Calculated properties

r2SCAN predicts that Li6Nb2O7(001) surface (P-1, no. 2) (Li-terminated, with O beneath, from the bulk band edges) (remark: The ionisation energy lies outside the usual range, so it may be wrong) has an ionization potential (IP) of 1.70 eV.
r2SCAN+rVV10 gives In2TeS4(110) surface (I4/m, no. 87) (terminated by a half layer of Te, with S beneath, from the bulk band edges) an ionization potential (IP) of 5.71 eV.
r2SCAN gives tetragonal YOF(100) surface (P4/nmm, no. 129) (YOF-terminated, with YOF beneath, from the bulk band edges) an ionization potential (IP) of 5.57 eV.
r2SCAN+rVV10 predicts that ordered ZnTe0.8Se0.2(10-10) surface (P3m1, no. 156) (Zn5Te3Se2-terminated, with Zn5Te5 beneath, from the bulk band edges) has an ionization potential (IP) of 5.27 eV.
HSE06 gives the (11-1) surface of Ag2Ga2Te3Se (C2) (ending in Te over AgGa, from the bulk band edges) an ionization potential (IP) of 5.54 eV.
r2SCAN predicts that CaCuO2(100) surface (P4/mmm, no. 123) (CaO-terminated, with CuO beneath, from the bulk band edges) has an ionization potential (IP) of 3.35 eV.
r2SCAN gives Cu10Hg3Zn2Sn5S20(20-1) surface (C2, no. 5) (terminated by CuS (out of CuS2), with Sn, CuS2 and Hg beneath, from the bulk band edges) an ionization potential (IP) of 5.37 eV.
r2SCAN+U predicts that the (01-12) surface of Ba3Mn2O8 (R-3m) (ending in O over Ba, from the bulk band edges) has an ionization potential (IP) of 4.74 eV.